Computed values

the aqueous cleavage of the B-O bond of [B(OH)F2-OSiH3]⁻ (a cluster model of borosilicate glass) by HF with H3O⁺, 3 further explicit waters, etchant at 1 mol/L, its parts already together, dissociative path by r²SCAN-D4/SMD//B3LYP-D4 (remark: this method missed its lab check; the change with temperature is unreliable) → lg(k/s⁻¹) per bond from Eyring theory at 80 °C and c(preassociated etchant) = 1 mol/L 6.0
GaP, O_i center, 1×10²⁰ cm⁻³ of defects in the -2 charge state, neglecting phonon-carrier scattering by HSE06 (partly with r²SCAN force constants) + T-matrix and Boltzmann transport (remark: the same calculation in r2SCAN missed its lab check on dopants that give free carriers; the defect's scattering is probably a little low) → lattice thermal conductivity κL at 300 K for a boundary mean free path of 20 nm 5.82 W/m·K, lattice thermal conductivity κL at 300 K for a boundary mean free path of 100 nm 11.7 W/m·K, lattice thermal conductivity κL at 300 K for a boundary mean free path of 1000 nm 22.7 W/m·K
Ru(0001) (clean surface), reaction AcOH → OAc* + H* (by O-H scission; AcOH = acetic acid), 1.01 nm² of surface per supercell by RPBE//r²SCAN+rVV10 (remark: r2SCAN+rVV10 missed its lab check on barriers) → energy barrier with respect to the adsorbed state 0.58 eV, energy of the transition state with respect to the separated reactants 0.38 eV
gaseous HfCl2(NMe2)⁻, singlet, anion of: dichloro(dimethylamido)hafnium by ωB97X-D3(BJ) → zero-point energy EZP 2.256 eV
Al2SiO5 on GaN(0001), Al atom (bonded to 4 O at 1.68 to 1.81 Å; 4.1 Å into the amorphous Al2SiO5 from the interface at the N face (000-1) of GaN) in a stack by r²SCAN ΔSCF on HSE06 geometries (remark: atoms' shifts narrowly missed their lab check; one small model of the interface; the frozen core made Al's shifts 12% off in test molecules) → Al 2p chemical shift from the average binding energy in the bulk-like region of the amorphous Al2SiO5 -0.44 eV
HCP Ru (0001)/rock-salt TaC (001) (4 atomic planes)/HCP Ru (0001) stack, stack listed bottom to top, 5:3:5 surface unit cells, maximum strain 2.5%, twist between close-packed rows of successive crystals 14° then 14° by r²SCAN (remark: an idealized interface; a lower structure may exist) → interlayer spacing between the lower Ru and the TaC 2.22 Å, nearest-neighbour Ru–C spacing (minimum) between the underlying Ru and the TaC 2.13 Å, nearest-neighbour Ru–Ta spacing (minimum) between the underlying Ru and the TaC 2.54 Å
bond scission of adsorbed CH2CH(CH2)O that gives CH2CH(CH)O* and H* on rhodium (211) by RPBE//rev-vdW-DF2 (remark: not checked against measurements) → surface reaction energy ΔE, each adsorbate in its own cell -0.01 eV
freestanding ZrO2 membrane with (101) faces and 8 cation layers, derived from the tetragonal P42/nmc polymorph, indices defined for lattice constants 3.6, 3.6, 5.2 Å, nothing adsorbed by one-shot HSE06 on r²SCAN+rVV10 orbitals and geometries (remark: this method missed its lab check; the k-mesh can miss a band edge) → ionization energy from the bulk VBM averaged over both surfaces 8.27 eV
single Cr adatom on a free-standing h-BN monolayer containing a single N vacancy, as adsorbed, incident from above, supercell with 71 atoms in the sheet by HSE06+rVV10 on r²SCAN+rVV10 geometries → HOMO energy relative to the vacuum level on the atom's side -4.30 eV, energy of the lowest unoccupied state referenced to the atom-side vacuum level -2.31 eV
Cu (Fm-3m), F_Cu–P_Cu defect pair, 108-atom host supercell by PBEsol on rescaled r²SCAN geometries (remark: not checked against measurements; the two sharing one site, which wasn't tried, may be lower; only an order of magnitude, with no vibrational entropy) → equilibrium log₁₀[c_pair/(c1 c2)] in dilute solution at 100 °C (c1 and c2 for unpaired atoms, all concentrations per host atom) 3.4, equilibrium log₁₀[c_pair/(c1 c2)] in dilute solution at 400 °C (c1 and c2 for unpaired atoms, all concentrations per host atom) 1.8
asymmetric 52.2° grain boundary (5 -11 3)/(-5 -9 7) (Σ31) in L12 Al3Sc by RPBE (remark: not checked against measurements) → grain-boundary energy γGB 0.88 J/m2
[TeO(HO2)2(OH)3]⁻ in aqueous solution, octahedral, singlet, ligand bound by 2 O, protonated at O ×2; ligand, in any protonation state: peroxide by B3LYP-D4/C-PCM with no outer waters → highest normal-mode frequency (harmonic) 3741 cm⁻¹